First-principles data

Zn$_2$Sn$_2$PBiSb$_2$ (C2, monoclinic) by r2SCAN (remark: doubtful: it includes the strain energy of another functional's geometry) => energy of mixing from Zn2Sn2PSb3 and Zn2Sn2PBi3 in the C2 structure -2.611 meV/atom